With HSE03, we obtain for the N-melilite La2Si3N4O3(1 0 0) surface (11.7 Å thick) a computed energy band gap of 2.71 eV. Calculations on monoclinic BiSbSeTe2 in P2/m, no. 10 with rev-vdW-DF2 yield a G_VRH of 19.31 GPa, a polycrystalline Young's modulus (Hill) of 48.18 GPa and a Poisson's ratio from the Hill-averaged bulk and shear moduli of 0.248.